Computed values

A defect pair of nitrogen at a substitutional site and silicon at a substitutional site in Ge (at the measured lattice, charge 0, spin 1/2, about Cs symmetry, nucleus: Ge with 4 Ge at 2.45 Å, 6.16 Å from the atom with the most spin) was studied in HSE06 (remark: the isotropic part lacks core polarization), where its a_iso(⁷³Ge) equals -9.62 MHz and its ⁷³Ge axial hyperfine parameter b (defined by A∥ = a + 2b) equals -1.08 MHz.